Simulation summary

- ZnInPS [R3m, rhombohedral]: r2SCAN+rVV10 shear modulus 32 GPa, Young's modulus 84 GPa
- Li4CaO [I4/mmm]: DFT-r2SCAN shear modulus 14 GPa, Young's modulus 34 GPa
- LiMgMn₂Te₄ [I4̄, tetragonal]: DFT-r2SCAN shear modulus 4 GPa, Young's modulus 11 GPa
- HgBrCl [Pnma, orthorhombic]: r2SCAN+rVV10 shear modulus 5 GPa, Young's modulus 13 GPa
- MgZnO2 [I41/amd]: r2SCAN+rVV10 shear modulus 104 GPa, Young's modulus 262 GPa
- ZrGe₈Si₃Se₂₄ [P1, triclinic]: r2SCAN+rVV10 shear modulus 13 GPa, Young's modulus 32 GPa
- Cs₂TeO₃ [P321, trigonal]: DFT-r2SCAN shear modulus 8 GPa, Young's modulus 21 GPa
- Rb₄SeS₅ [Pmc2₁, orthorhombic]: r2SCAN+rVV10 shear modulus 11 GPa, Young's modulus 27 GPa
- NaMg₂Al₂PTe₄ [P2₁, monoclinic]: DFT-r2SCAN shear modulus 16 GPa, Young's modulus 42 GPa
- TiW₂N₃ [R32, rhombohedral]: DFT-r2SCAN shear modulus 244 GPa, Young's modulus 603 GPa
- LaPd₃S₄ [Pm3̄n, cubic]: DFT-r2SCAN shear modulus 36 GPa, Young's modulus 97 GPa
- Ti2TcAl [Pmma]: DFT-PBEsol shear modulus 77 GPa, Young's modulus 199 GPa
- Sc₃TiAs₄ [R3̄m, rhombohedral]: DFT-r2SCAN shear modulus 65 GPa, Young's modulus 160 GPa
- K₃BiO [C2/m, monoclinic]: r2SCAN+rVV10 shear modulus 6 GPa, Young's modulus 16 GPa
- Na₃NiHfV₃O₁₂ [Ia3̄, cubic]: DFT-r2SCAN shear modulus 44 GPa, Young's modulus 113 GPa
- Li₃As₄O₁₂ [P1̄, triclinic]: DFT-r2SCAN shear modulus 48 GPa, Young's modulus 124 GPa